## L12 MnNi₃, Cd substituting for Mn (Cd_{Mn}), 1 in 8
r2SCAN results
density of states within about 0.4 eV of the Fermi level: 0.701 states/eV per atom
spin polarisation near the Fermi level: -31.69 %
net spin moment of the cell: 39.83 μB
largest spin moment on one atom: 3.628 μB

## Sc₂ZrCoCu₂Al₃ (Amm2, No. 38)
r2SCAN results
formation energy: -0.5 eV/atom

## MoIr₃O₈ (R-3, No. 148), F substituting for O (F_{O}) (next to 3 Ir), 1 in 16
r2SCAN results
density of states within about 0.4 eV of the Fermi level: 0.369 states/eV per atom

## PdNiSn₄(010) surface (P2₁/c, No. 14), 10.4 Å film
LDA results
theoretical band gap: 0.0 eV